Simulation summary

trigonal Pt3 Se6 Ta1 Te2 (space group P3m1) / rev-vdW-DF2 / volume: 22.7 Å³ per atom
Ba2CdIn7 (space group P-4m2) / MS0 (remark: doubtful: it includes the strain energy of another functional's geometry) / formation energy: -0.48 eV per atom